Simulation summary

With RPBE on rescaled PBEsol geometries, we obtain for the type-B ledge (close-packed, with a triangular microfacet as its riser) on the (111)-oriented surface of Co (space group Fm-3m) (non-reconstructed (221) vicinal slab, 1 ML step height, 7.1 Å terrace width) (remark: the same calculation in r2SCAN+rVV10 missed its lab check) a ledge formation energy per edge repeat unit of 375 meV and a step energy per unit length of 149.2 meV/Å.